Task: estimate the r2SCAN+rVV10 result for (tert-butylimido)tris(dimethylamido)tantalum adsorbed on a full inhibitor layer of aniline (bound by aniline → C6H6N* + ½ H2; 2.7 per nm²), less one molecule per cell, on bare tungsten(110) (supercell area of 1.48 nm²) (remark: not checked against measurements; its electronic state is in doubt).
Answer: molecular ΔE<sub>ads</sub> (negative for binding) -1.20 eV

Task: estimate the r2SCAN+rVV10 result for tricarbonyl(trimethylenemethane)ruthenium adsorbed on a full inhibitor layer of benzenethiol (bound by PhSH → C6H5S* + ½ H2; 1.9 per nm²), less one molecule per cell, on bare ruthenium(0001) (supercell area of 1.57 nm²) (remark: not checked against measurements).
Answer: molecular ΔE<sub>ads</sub> (negative for binding) -3.71 eV

Task: estimate the rev-vdW-DF2//r2SCAN+rVV10 result for HfCl4 adsorbed on a full inhibitor layer of (dimethylamino)trimethylsilane (bound by SiMe3(NMe2) + H* → SiC3H9* + C2H7N; 3.1 per nm²), less one molecule per cell, on hydroxylated monoclinic HfO2(-111), with 2.3 terminal OH and 2.3 bridging OH per nm² (1.31 nm² cell) (remark: not checked against measurements; the reference layer relaxed to a lower form).
Answer: molecular ΔE<sub>ads</sub> (negative for binding) -1.97 eV

Task: estimate the rev-vdW-DF2//r2SCAN+rVV10 result for TiBr4 adsorbed on a full inhibitor layer of aniline (bound by aniline → C6H6N* + ½ H2; 5.4 per nm²), less one molecule per cell, on bare copper(111) (supercell area of 1.48 nm²) (remark: not checked against measurements).
Answer: molecular ΔE<sub>ads</sub> (negative for binding) -0.40 eV

Q: What does optB88-vdW//r2SCAN+rVV10 give for bis(acetylacetonato)dicarbonylruthenium adsorbed on a full inhibitor layer of bis(dimethylamino)dimethylsilane (bound by SiMe2(NMe2)2 → SiC4H12N* + C2H6N*; 1.1 per nm²), less one molecule per cell, on bare TiN(100) (1.78 nm² cell) (remark: not checked against measurements)?
A: The molecular ΔE<sub>ads</sub> (negative for binding) is -4.00 eV.

Q: What does r2SCAN+rVV10 give for MoCl5 adsorbed on a full inhibitor layer of butyltrihydroxysilane (bound by Si(nBu)(OH)3 + OH* → SiC4H11O3* + H2O; 3.6 per nm²) on amorphous Al<sub>2</sub>O<sub>3</sub> film surface with an areal OH density of 7.2/nm² (supercell area of 1.11 nm²) (remark: not checked against measurements; one patch of a glass that a learned potential made; the slab has a lower form)?
A: The molecular ΔE<sub>ads</sub> (negative for binding) is -0.52 eV.

Task: estimate the ωB97M-V//r2SCAN+rVV10 result for bis(N,N'-diisopropylacetamidinato)manganese adsorbed on amorphous SiO<sub>2</sub> film surface with an areal OH density of 4.1/nm² (supercell area of 1.45 nm²) (remark: not checked against measurements; one patch of a glass that a learned potential made; the slab has a lower form).
Answer: molecular ΔE<sub>ads</sub> (negative for binding) -1.85 eV

Q: What does HSE06-D3(BJ)//r2SCAN+rVV10 give for H2 adsorbed on Si(100)-(2×1), with one H on each dimer atom, carrying the product of Mo(C6H6)2 → Mo(C6H6)* + C6H6 (supercell area of 1.18 nm²) (remark: not checked against measurements; a bond of the adsorbed molecule is much longer than in the gas; the precursor's own reaction is doubtful)?
A: The molecular ΔE<sub>ads</sub> (negative for binding) is -0.85 eV.

Task: estimate the HSE06-D3(BJ)//r2SCAN+rVV10 result for H2 adsorbed on β-Si3N4(0001) with 6.0 OH and 6.0 NH per nm², carrying the product of O-H* + Ru(EtCp)(dmpd) → O-Ru(EtCp)* + Hdmpd (supercell area of 1.50 nm²) (remark: not checked against measurements; includes a rearrangement of the surface; the reference surface relaxed to a lower form; the slab has a lower form).
Answer: molecular ΔE<sub>ads</sub> (negative for binding) -0.61 eV

Task: estimate the HSE06-D3(BJ)//r2SCAN+rVV10 result for tetrakis(dimethylamido)hafnium adsorbed on a full inhibitor layer of 3-hexyne (bound by hexyne + H* → C6H11*; 2.7 per nm²), less one molecule per cell, on native oxide of molybdenum, modeled as amorphous MoO<sub>3</sub> with 4.1 OH per nm² (supercell area of 1.46 nm²) (remark: not checked against measurements; one patch of a glass that a learned potential made).
Answer: molecular ΔE<sub>ads</sub> (negative for binding) -0.91 eV

Task: estimate the rev-vdW-DF2//r2SCAN+rVV10 result for Si(NCO)4 adsorbed on a full inhibitor layer of aniline (bound by aniline → C6H6N* + ½ H2; 2.6 per nm²), less one molecule per cell, on bare molybdenum(110) (supercell area of 1.54 nm²) (remark: not checked against measurements).
Answer: molecular ΔE<sub>ads</sub> (negative for binding) -2.57 eV

Q: What does r2SCAN+rVV10 give for (ethylcyclopentadienyl)(pyrrolyl)ruthenium adsorbed on bare platinum(111) (supercell area of 1.07 nm²) (remark: a lower, reacted state exists; its electronic state is in doubt)?
A: The molecular ΔE<sub>ads</sub> (negative for binding) is -2.33 eV.

Task: estimate the RPBE//r2SCAN+rVV10 result for dimethylbis(methylcyclopentadienyl)hafnium adsorbed on bare Co(0001) (1.47 nm² cell) (remark: not checked against measurements).
Answer: molecular ΔE<sub>ads</sub> (negative for binding) 1.66 eV